Computed values

Si(111), with one H on each top Si atom, after 5.2 exchanges per nm² of H for F, one impact of a neutral 25 eV Ar atom, incident along the normal, on a line that passes 1.28 Å from F 1.6 Å above the top and 1.25 Å from Si 0.1 Å below the top, slab at 0 K / RPBE on r²SCAN geometries (remark: not checked against measurements; an atom ended towards the impact's periodic image; one trajectory, not a mean) / lasting energy change of the relaxed slab holding the Ar and whatever left it, at rest, relative to the untouched slab and the free projectile 9.11 eV